Computed values

LAK on r2SCAN geometries run on amorphous InGaZnO₄, Zn atom (bonded to 5 O at 1.96 to 2.45 Å), quenched structure 6, no defects (remark: such values missed their lab check; a learned potential made the glass) finished: ⁶⁷Zn NMR quadrupolar coupling parameter C_Q = 25.1 MHz